* monoclinic NiPd₄Pt₃Si₈ (space group Pm), uniaxially strained by +3% along [100], zero transverse strain: LDA electronic density of states near the Fermi level (within about 0.4 eV) 0.263 states/eV per atom, uniaxial stress (+ tensile, − compressive) 8.047 GPa
* fluorite-type Al₂Cu: PBE crystal density 4.047 g/cm³, mean nearest-neighbour (NN) spacing 2.502 angstrom, unit-cell edge length a 5.778 angstrom, shortest interatomic distance involving Cu 2.502 angstrom; vs measured: Al2Cu (θ, I4/mcm): density = 4.36 g/cm³
* cubic Br₆K₂Sn (space group Fm3̄m), (001) biaxial strain, ε = -0.75%: MACE-MPA-0+D3(BJ) (machine-learned potential) E_strain 0.180 meV atom⁻¹, avg. in-plane stress (+ = tension) -0.129 GPa
* orthorhombic FeSe (space group Cmme), under uniaxial strain of +3% in the [010] direction: LDA total magnetic moment per atom 0.00 μB/atom